At the HSE06 ΔSCF on r2SCAN+rVV10 geometries level, an F atom (bonded to B) of intact adsorbed BF3 on amorphous HfO2 with 6.7 F per nm² (coverage 0.84 per nm²) (remark: its lab check passed, but had no case like this; one small patch, and a learned potential made the glass; the surface is metastable, as it has a lower form) shows an E_B(F 1s) (adsorbate-free surface E_vac = 0, calibrated to one experimental line) of 691.75 eV.